{"compound": "Ru4Zr3Sc", "space_group": "R-3m, rhombohedral", "system": "(10-10) face, 5.3 Å film", "method": "r²SCAN", "D(E) averaged from about 0.2 eV below to about 0.2 eV above EF [states/eV per atom]": 0.832}
{"compound": "Ag3Mg4", "space_group": "I4/mmm, tetragonal", "method": "GGA-PBEsol", "D(E) averaged from about 0.2 eV below to about 0.2 eV above EF [states/eV per atom]": 0.270}
{"compound": "Ga-III", "space_group": "I4/mmm", "system": "(110) surface, 10.0 Å film", "method": "PBEsol+D3", "remark": "doubtful", "D(E) averaged from about 0.2 eV below to about 0.2 eV above EF [states/eV per atom]": 0.543}
{"compound": "BiIn3Te6", "space_group": "P21/m", "system": "sheet, 1 layer", "method": "rVV10", "D(E) averaged from about 0.2 eV below to about 0.2 eV above EF [states/eV per atom]": 0.182}